Ge$_2$N$_2$O (Cmc2$_1$, No. 36), +2% [010] uniaxial strain by MACE-MPA-0 (machine-learned potential) => strain-induced change in total energy 1.877 meV per atom, uniaxial tensile stress (negative in compression) 2.095 GPa